DFT results

| formula | case | functional | remark | share of surface-reflected electrons that conserve k∥ | interband reflection probability of electrons |
|---|---|---|---|---|---|
| MnP-type PdSi(010) roughened by a half-monolayer strip of its own atoms between two straight steps | steps about 12.3 Å apart, 137 Å² surface cell | DFT (r2SCAN) | not checked against measurements | 0.41 | 0.42 |
| D022 Al3Hf(112) under a thin melt-quenched Al2O3 layer | 52×10¹⁴ atoms/cm² in the layer, 2-sample average, 116 Å² lateral cell | DFT (r2SCAN) | not checked against measurements; a learned potential made the layer | 0.40 | 0.31 |
| Si$_{3}$N$_{4}$-capped fcc Rh(100) with a thin, melt-quenched cap | 48×10¹⁴ atoms/cm² in the layer, 2-sample average, 116 Å² lateral cell | DFT (r2SCAN) | not checked against measurements; a learned potential made the layer | 0.27 | 0.49 |
| Al-terminated θ-CuAl2(110) with one surface Al vacancy per cell | cut with its top layer 1.35 Å above the next (Al) layer, termination variant 1, 163 Å² surface cell | DFT (r2SCAN) | not checked against measurements | 0.69 | 0.29 |
| CsCl-type IrAl(110) under a thin melt-quenched SiO2 layer | layer of 38 atoms per nm², mean of 2 samples, 101 Å² surface cell | DFT (r2SCAN) | not checked against measurements; a learned potential made the layer; a wider cell would probably scatter more | 0.79 | 0.12 |
| Al-terminated CsCl-type NiAl(111) with 15.6 O atoms per nm², deposited at random and annealed | averaged over 2 independent structures, in-plane cell area 128 Å² | DFT (r2SCAN) | not checked against measurements | 0.34 | 0.15 |
| Si-terminated C54 TiSi2(010) with one adsorbed C atom per cell | cut with its top layer 0.72 Å above the next (Ti) layer, 163 Å² surface cell, with a the shortest axis and c the longest | DFT (r2SCAN) | not checked against measurements; the bare face reconstructs in this cell | 0.44 | 0.47 |
| P21/m AuAl(010) under a thin melt-quenched TiN layer | layer of 44 atoms per nm², mean of 2 samples, 160 Å² surface cell, cell with β = 92° | DFT (r2SCAN) | not checked against measurements; a learned potential made the layer; so thin a layer can crystallize, which makes the result depend on the cell; a wider cell would probably scatter more | 0.44 | 0.52 |
| L12 Al3Lu(111) under a thin melt-quenched SiO2 layer | 40×10¹⁴ atoms/cm² in the layer, 2-sample average, 120 Å² lateral cell | DFT (r2SCAN) | not checked against measurements; a learned potential made the layer | 0.36 | 0.42 |
| fcc Rh(111) under a monolayer of hexagonal BN | surface cell area 100 Å² | DFT (r2SCAN) | not checked against measurements | 0.99 | 0.27 |
| carbon adsorption system on fcc rhodium (100) with one adsorbed atom per cell | surface cell area 116 Å² | DFT (r2SCAN) | not checked against measurements | 0.79 | 0.31 |
| F adatom on CsCl-type ScAl(110), one per surface cell | surface cell area 128 Å² | DFT (r2SCAN) | not checked against measurements; the bare face reconstructs in this cell | 0.84 | 0.06 |